RPBE on r2SCAN geometries run on Mo3Al (Pm-3n), vacancy-mediated migration of gallium, starting from Ga_Mo + V_Mo, lowest-energy pair with Ga moved to the Al site (remark: not checked against measurements; an upper bound; activation energies built on it missed their lab check) finished: migration energy for three-dimensional diffusion = 3.12 eV, peak energy of the highest impurity–vacancy exchange step, measured from the most strongly bound impurity–vacancy pair = 1.87 eV
RPBE on r2SCAN geometries run on ZrC (Fm-3m), vacancy-mediated migration of palladium, substituting for C, as a complex with a vacant C site (remark: not checked against measurements; activation energies built on it missed their lab check) finished: migration energy for three-dimensional diffusion = 2.93 eV, peak energy of the highest impurity–vacancy exchange step, measured from the most strongly bound impurity–vacancy pair = 1.50 eV
optB86b-vdW on r2SCAN geometries run on Ni2Al3 (P-3m1), Ti migration by the vacancy mechanism, on Ni's site, paired with a vacancy of Ni (remark: not checked against measurements; an upper bound; activation energies built on it missed their lab check) finished: migration energy in the (001) plane = 2.28 eV, upper bound on the barrier to 3D long-range migration, Em = 2.81 eV, peak energy of the highest impurity–vacancy exchange step, measured from the most strongly bound impurity–vacancy pair = 1.95 eV
RPBE on r2SCAN geometries run on RuSi (Pm-3m), Rh migration by the vacancy mechanism, on Si's site, paired with a vacancy of Si (remark: not checked against measurements; an upper bound; activation energies built on it missed their lab check) finished: migration energy for three-dimensional diffusion = 1.93 eV, peak energy of the highest impurity–vacancy exchange step, measured from the most strongly bound impurity–vacancy pair = 1.69 eV
r2SCAN run on diffusion of the pair of substitutional W and a vacancy on Al sites in bulk Al3Sc (remark: this method missed its lab check) finished: barrier to migration = 2.34 eV
PBEsol on r2SCAN geometries run on Ni3Si (Pm-3m), rhenium hopping between interstitial positions (remark: not checked against measurements) finished: migration energy in the (001) plane = 1.29 eV, migration energy for three-dimensional diffusion = 1.44 eV, dissolution energy of Re at the rate-limiting saddle point (reference: bulk rhenium) = 6.41 eV
r2SCAN run on diffusion of the pair of substitutional Pt and a vacancy on Ni sites along the Σ5 (310)[001] symmetric tilt grain boundary in CsCl-type NiAl (remark: not checked against measurements; a lower path may exist) finished: ΔEm ([001]) = 1.82 eV
r2SCAN run on RhSi (Pnma), Rh migration by the vacancy mechanism, self-diffusion, axes b < a < c (remark: not checked against measurements; activation energies built on it missed their lab check) finished: migration energy in the (001) plane = 2.82 eV, upper bound on the barrier to 3D long-range migration, Em = 3.37 eV
r2SCAN run on Rh (Fm-3m), vacancy-mediated migration of calcium, substituting for Rh, as a complex with a vacant Rh site (remark: not checked against measurements) finished: migration energy for three-dimensional diffusion = 1.80 eV, peak energy of the highest impurity–vacancy exchange step, measured from the most strongly bound impurity–vacancy pair = 0.33 eV, vacancy–solute binding energy, positive for attraction = 0.47 eV
RPBE run on Au (Fm-3m), Re migration by the vacancy mechanism, path: the lowest for long-range travel, on Au's site, paired with a vacancy of Au finished: activation barrier for hopping = 1.28 eV
optB86b-vdW on r2SCAN geometries run on MoN (Pnma), In migration by the interstitial mechanism, axes b < c < a (remark: not checked against measurements; the perfect host can distort, which makes this less sure) finished: migration barrier Em (∥ [010]) = 2.88 eV, upper bound on the barrier to 3D long-range migration, Em = 3.02 eV, dissolution energy of In at the rate-limiting saddle point (reference: bulk indium) = 13.82 eV, true interstitial energy above the ground-state configuration on a host lattice site = 2.66 eV, direct interstitial hopping barrier (no intermediate substitutional configuration) = 0.85 eV
r2SCAN run on HfC (Fm-3m), germanium hopping between interstitial positions (remark: not checked against measurements) finished: migration energy for three-dimensional diffusion = 2.88 eV, dissolution energy of Ge at the rate-limiting saddle point (reference: bulk germanium) = 9.77 eV, true interstitial energy above the ground-state configuration on a host lattice site = 0.90 eV, direct interstitial hopping barrier (no intermediate substitutional configuration) = 1.97 eV
PBEsol on r2SCAN geometries run on Ti2CN (I4_1/amd), vacancy-mediated migration of zirconium, ordered alloy, substitutional on the Ti site, paired with a Ti vacancy (remark: not checked against measurements; activation energies built on it missed their lab check) finished: migration barrier Em (∥ [100]) = 4.79 eV, upper bound on the barrier to 3D long-range migration, Em = 5.09 eV, peak energy of the highest impurity–vacancy exchange step, measured from the most strongly bound impurity–vacancy pair = 4.31 eV
PBEsol on r2SCAN geometries run on NbN (P-6m2), vacancy-mediated migration of zinc, substituting for Nb, as a complex with a vacant Nb site (remark: not checked against measurements; activation energies built on it missed their lab check) finished: migration energy in the (001) plane = 2.52 eV, upper bound on the barrier to 3D long-range migration, Em = 3.65 eV, peak energy of the highest impurity–vacancy exchange step, measured from the most strongly bound impurity–vacancy pair = 0.85 eV